Calculated properties

At the r2SCAN level, SrAuAl$_{4}$Ge$_{2}$ in R$\bar{3}$m shows an interband ε2 (0.5 eV) of 24, an interband ε2 (0.75 eV) of 16, an interband ε2 (1 eV) of 9.1, an interband ε2 (1.25 eV) of 9.1, an interband ε2 (1.5 eV) of 9.6 and an interband ε2 (2 eV) of 11.